formula; system; method; remark; result
CHCHC(CC)CHCHCC* + O* -> CCHC(CC)CHCHCC* + OH* on Ru (0001); -; harmonic transition-state theory on rev-vdW-DF2; this method missed its lab check on barriers; "log₁₀(k1/s⁻¹), forward step, per site with θ = 1 for each adsorbed reactant, T = 200 °C -0.5; log₁₀(k1/s⁻¹), forward step, per site with θ = 1 for each adsorbed reactant, T = 300 °C 2.0; log₁₀(k1/s⁻¹), forward step, per site with θ = 1 for each adsorbed reactant, T = 400 °C 3.7; log10 of the reverse rate constant in s⁻¹ at 300 °C, per site at unit coverages 5.4"
elementary step CH2N(CH2)NH2* + * → CH2NCH2* + NH2* on Cu(111); -; harmonic transition-state theory on optB88-vdW//rev-vdW-DF2; the same calculation in rev-vdW-DF2 missed its lab check on barriers; "log₁₀ of the forward rate constant kf (s⁻¹) at 200 °C 7.5; log₁₀ of the forward rate constant kf (s⁻¹) at 300 °C 8.7; log₁₀ of the forward rate constant kf (s⁻¹) at 400 °C 9.6; log10 of the reverse rate constant in s⁻¹ at 300 °C, per site at unit coverages 0.1"
reaction HCl* + O* → OH* + Cl* on Al-terminated θ-CuAl2(001); -; harmonic transition-state theory on RPBE//rev-vdW-DF2; no saddle, as the path falls straight to the products; "log₁₀(k1/s⁻¹), forward step, per site with θ = 1 for each adsorbed reactant, T = 200 °C 11.4; log₁₀(k1/s⁻¹), forward step, per site with θ = 1 for each adsorbed reactant, T = 300 °C 11.5; log₁₀(k1/s⁻¹), forward step, per site with θ = 1 for each adsorbed reactant, T = 400 °C 11.6"
decomposition of surface-bound MoF6 to surface-bound MoF5 and F on Mo(110) with 10.7 coadsorbed NH per nm²; slab cell with a surface area of 1.12 nm²; harmonic transition-state theory on RPBE//rev-vdW-DF2; "DFT didn't follow the whole path; may be too fast, as any rise to the separated fragments isn't counted"; "log₁₀ of the forward rate constant kf (s⁻¹) at 200 °C -8.1; log₁₀ of the forward rate constant kf (s⁻¹) at 300 °C -4.9; log₁₀ of the forward rate constant kf (s⁻¹) at 400 °C -2.6"
surface decomposition of WOF4* to WF4* + O* on the Si termination of tetragonal-phase WSi2(112); -; harmonic transition-state theory on rev-vdW-DF2; "this method missed its lab check on barriers; a lower path, on which other bonds change too, may exist; only an estimate, as no saddle converged"; "log₁₀ of the forward rate constant kf (s⁻¹) at 200 °C -2.7; log₁₀ of the forward rate constant kf (s⁻¹) at 300 °C -0.2; log₁₀ of the forward rate constant kf (s⁻¹) at 400 °C 1.6; log₁₀ of the surface reaction probability per collision from the gas phase at 300 °C -11.9"
reaction Ir(acac)3* → Ir(CH3C(O)CC(CH3)O)(acac)2* + H* on Ir(111) precovered with 7.4 Si per nm²; 1.61 nm² cell, acac: acetylacetonate; harmonic transition-state theory on rev-vdW-DF2; "this method missed its lab check on clean surfaces' barriers; may be too fast, as any rise to the separated fragments isn't counted"; "log₁₀ of the forward rate constant kf (s⁻¹) at 200 °C 5.9; log₁₀ of the forward rate constant kf (s⁻¹) at 300 °C 7.2; log₁₀ of the forward rate constant kf (s⁻¹) at 400 °C 8.2; log₁₀ of the surface reaction probability per collision from the gas phase at 300 °C 0.0"
decomposition of surface-bound NHNH to 2 surface-bound NH fragments on hafnium/nitrogen-terminated HfN(100); -; harmonic transition-state theory on r2SCAN+rVV10//rev-vdW-DF2; "the same calculation in rev-vdW-DF2 missed its lab check on barriers; the program warned about an electronic state"; "log₁₀ of the forward rate constant kf (s⁻¹) at 200 °C 2.3; log₁₀ of the forward rate constant kf (s⁻¹) at 300 °C 4.1; log₁₀ of the forward rate constant kf (s⁻¹) at 400 °C 5.5; log10 of the reverse rate constant in s⁻¹ at 300 °C, per site at unit coverages -4.3; log₁₀ of the surface reaction probability per collision from the gas phase at 300 °C 0.0"
breakdown of surface-bound SiH2N(CH3)2 to adsorbed N(CH3)2 and SiH2 fragments on (010)-oriented ScSi (Sc/Si surface termination, unit cell edges c < a < b); -; harmonic transition-state theory on RPBE//rev-vdW-DF2; "the program warned about an electronic state; no saddle, as the path falls straight to the products"; "log₁₀ of the forward rate constant kf (s⁻¹) at 200 °C 9.8; log₁₀ of the forward rate constant kf (s⁻¹) at 300 °C 10.3; log₁₀ of the forward rate constant kf (s⁻¹) at 400 °C 10.7; log10 of the reverse rate constant in s⁻¹ at 300 °C, per site at unit coverages 7.7"
surface reaction SiH2F* → SiH2* + F* on the Ni-terminated δ-Ni2Si(100) surface (axes b < a < c); -; harmonic transition-state theory on r2SCAN+rVV10//rev-vdW-DF2; the same calculation in rev-vdW-DF2 missed its lab check on barriers; "log₁₀ of the forward rate constant kf (s⁻¹) at 200 °C -1.6; log₁₀ of the forward rate constant kf (s⁻¹) at 300 °C 0.9; log₁₀ of the forward rate constant kf (s⁻¹) at 400 °C 2.7; log10 of the reverse rate constant in s⁻¹ at 300 °C, per site at unit coverages 9.7"
reaction iPr-dad* → CH3CH(CH3)NCHCHNC(CH3)CH3* + H* on Ni/Si-terminated NiSi(111); iPr-dad: 1,4-diisopropyl-1,4-diazabutadiene; harmonic transition-state theory on rev-vdW-DF2; "this method missed its lab check on barriers; the surface itself rearranges"; "log₁₀ of the forward rate constant kf (s⁻¹) at 200 °C 0.8; log₁₀ of the forward rate constant kf (s⁻¹) at 300 °C 3.0; log₁₀ of the forward rate constant kf (s⁻¹) at 400 °C 4.5; log10 of the reverse rate constant in s⁻¹ at 300 °C, per site at unit coverages 3.2"
Rh(acac)3* decomposition to Rh(acac)2* and acac* over Rh(111); acac: acetylacetonate; harmonic transition-state theory on optB88-vdW//rev-vdW-DF2; "the same calculation in rev-vdW-DF2 missed its lab check on barriers; only an estimate, as no saddle converged"; "log₁₀ of the forward rate constant kf (s⁻¹) at 200 °C 5.5; log₁₀ of the forward rate constant kf (s⁻¹) at 300 °C 6.9; log₁₀ of the forward rate constant kf (s⁻¹) at 400 °C 7.9; log10 of the reverse rate constant in s⁻¹ at 300 °C, per site at unit coverages -2.8; log₁₀ of the surface reaction probability per collision from the gas phase at 300 °C 0.0"
the reaction Al(Cp)* → Al* + (Cp)* on Al/Ir-terminated IrAl(110); -; harmonic transition-state theory on RPBE//rev-vdW-DF2; -; "log₁₀ of the forward rate constant kf (s⁻¹) at 200 °C -6.0; log₁₀ of the forward rate constant kf (s⁻¹) at 300 °C -2.9; log₁₀ of the forward rate constant kf (s⁻¹) at 400 °C -0.7; log10 of the reverse rate constant in s⁻¹ at 300 °C, per site at unit coverages 8.0; log₁₀ of the surface reaction probability per collision from the gas phase at 300 °C 0.0"